Computed values

Task: estimate the RPBE ΔSCF on r2SCAN+rVV10 geometries result for a surface Mo atom (bonded to 10 Mo, and to C and Ga of the adsorbate; 0.1 Å above the adsorbate-free surface's top heavy atom) beside reacted GaMe3 (split into CH3Ga (on Mo) and 2 × CH3 (on Mo)) on adsorbate-free Mo (110) facet (surface coverage 0.89 nm⁻²) (remark: its lab check passed, but had no case like this; other products may be lower).
Answer: Mo 3d5/2 binding energy (referenced to the Fermi level, calibrated to one measured line) 227.80 eV and Mo 3d5/2 binding energy shift relative to the substrate peak -0.09 eV